{"formula": "gas-phase dissociative electron attachment e⁻ + Ir(hfac)(CO) → Ir(CO)⁻ + hfac", "case": "hfac: hexafluoroacetylacetonato", "xc": "ωB97M-V//ωB97X-D3(BJ)", "remark": "not checked against measurements", "thermochemical threshold Eth(0 K) [eV]": 2.78}